Calculations on a neutral As-site vacancy (VAs) in Li2Fe2PAs (space group P4mm) (cell size N_atoms = 24) with DFT-PBE yield a near-Fermi-level density of states (DOS, window half-width ≈ 0.4 eV) of 0.517 states/eV per atom, a spin polarisation of the electronic states near the Fermi level of -20.52 %, a net spin magnetisation per cell of 5.262 μB and a maximum spin magnetic moment on a single atom of 1.836 μB.